First-principles data

We ran RPBE on the (110) surface of TiNbRu2 (space group P4/mmm) (8.6 Å film) and found that its average DOS within approximately ±0.2 eV of the Fermi level is 0.702 states/eV per atom.
We ran PET-MAD-S 1.6 (machine-learned potential) on the (110) surface plane of titanium nickel silicide TiNiSi (space group #216) (5.9 Å thin film) and found that its surface formation energy is 2.5 J m-2.
When the point defect Bi_Sn in SnSi₃Ge₄ (space group #156) (1-in-4 replacement) is calculated with PBE (remark: doubtful: it includes the strain energy of another functional's geometry), the substitution energy is 0.9 eV.
We ran PBE on the point defect Mg_Sn⁰ in magnesium copper tin telluride MgCu₂SnTe₄ (space group #82) (32 atoms/cell) and found that its average outward displacement of the defect's nearest neighbors is -0.035 Å and its maximum displacement of a host atom from its unrelaxed position is 0.084 Å.
We ran r2SCAN on the (100) surface plane of scandium gallium nitride Sc₂GaN₃ (space group #36) (16.1 Å thin film) and found that its mean NN distance is 2.003 Å, its z_max − z_min of the slab's atomic positions is 14.15 Å and its shortest nearest-neighbor distance is 1.932 Å.
When the point defect Ni_Li (site 2 of 3) in Li₆O₂ClBr (space group #123) (1-in-18 replacement) is calculated with r2SCAN (remark: doubtful: differences from other cells or methods may come from unequal k-meshes, smearings or other settings), the maximum site-projected spin moment is 0.780 μ_B.
When ZrO2 (phase not stated) is measured, the electron affinity is 2.5 eV. When the (100) t-ZrO₂ surface (9.0 Å thin film) is calculated with PBEsol, the E_vac − E_CBM is 2.1 eV.
When the (001) tetragonal LaC₂ surface (13.1 Å thin film) is calculated with r2SCAN, the average DOS within approximately ±0.2 eV of the Fermi level is 0.332 states/eV per atom.
When the (001) surface of GaCl2 (space group Pnna) (4.7 Å film) is calculated with HSE06@PBE, the theoretical minimum direct band gap is 5.201 eV.
We ran PBE on MgZnSiO4 (space group C2/m) and found that its formation enthalpy is -2.3 eV atom⁻¹.
When intermetallic LiMg₇ (space group #229) is calculated with PBEsol, the formation enthalpy is 0.0 eV atom⁻¹.
We ran revPBE on the (001) surface of MgSiO3 (space group C2/m) (11.0 Å film) (remark: doubtful: it includes the strain energy of another functional's geometry) and found that its surface formation energy is 1.5 J m-2.
We ran PET-MAD-S 1.6 (machine-learned potential) on the barium tin germanide BaSnGe₂ (space group #63) and found that its average volume per atom is 28 Å³/atom.
When the point defect Cd_Sc (site 3 of 3) in yttrium scandium nitride YSc₅N₆ (space group #164) (1-in-15 replacement) is calculated with PBEsol (remark: doubtful), the average DOS within approximately ±0.4 eV of the Fermi level is 0.129 states/eV per atom.
We ran BLYP on intermetallic SrCa₃ (space group #221) and found that its theoretical Eg is 0.0 eV.
Experimentally, HfTiO4 (orthorhombic, Pbcn) has an optical gap of 3.42 eV (nanostructure, nanocrystalline sputtered film, allowed indirect transition, optical transmission). When the hafnium titanium oxide HfTiO₄ (space group #11) is calculated with PBEsol, the theoretical Eg is 3.5 eV.